Simulation summary

With r2SCAN ΔSCF on r2SCAN+rVV10 geometries, we obtain for a surface N atom (bonded to 2 Si, and to Si of the adsorbate; 0.1 Å below the adsorbate-free surface's top heavy atom) beside reacted SiMe3(NMe2) (split into C4H11NSi (on N and Si), H (on N) and CH3 (on Si)) on bare β-Si3N4(0001) (coverage 0.67 per nm²) (remark: its lab check passed, but had no case like this; the surface is metastable, as it has a lower form; other products may be lower) a N 1s core-level binding energy (CLBE, from the surface's pre-adsorption vacuum level, aligned to one measured peak) of 403.45 eV, a nitrogen 1s core-electron binding energy shift (ΔCEBE) from the same level in the substrate of 0.81 eV, an initial-state N 1s chemical shift referenced to the substrate signal of 0.94 eV and a final-state contribution to the N 1s core-level shift relative to the substrate peak of -0.13 eV.
Calculations on an N atom (in C16H41N4Nb; bonded to H, 2 C and Nb; donating an H bond to O; N-C 1.49 Å, N-Nb 2.38 Å) of reacted Nb(NtBu)(NEt2)3 (turned into C16H41N4Nb (with H2 from the slab, on O)) on α-cristobalite SiO2(101) slab with single (Q3) silanols at a coverage of 4.9 nm⁻² (adsorbate coverage of 0.61 per nm²) with HSE06 ΔSCF on r2SCAN+rVV10 geometries (remark: its lab check passed, but had no case like this; other products may be lower) yield a N 1s core-level binding energy (CLBE, from the surface's pre-adsorption vacuum level, aligned to one measured peak) of 405.64 eV.